First-principles data

When GaSb (F-43m) with Cd on 3.12% of the Ga sites (5.5×10²⁰ cm⁻³) (periodic array of neutral dopants, at the undoped r2SCAN+rVV10 lattice, no spin-orbit coupling) is calculated with LAK on r2SCAN geometries (remark: not checked against measurements), the penetration of the Fermi level into the valence band of the impurity-free host with as many holes in a uniform negative background is 0.254 eV.

We ran optB86b-vdW on a parallel bilayer of MoS2 sliding from AbA BcB to AbA CaC stacking (sites lettered from the bottom, anions in capitals) (remark: not checked against measurements; this method probably binds layers somewhat too strongly) and found that its binding energy per area between adjacent layers is 25.02 meV/Å^2, its potential energy barrier for sliding one layer over the other is 15.43 meV per unit cell and its lateral sliding barrier divided by the in-plane cell area is 1.783 meV/Å^2.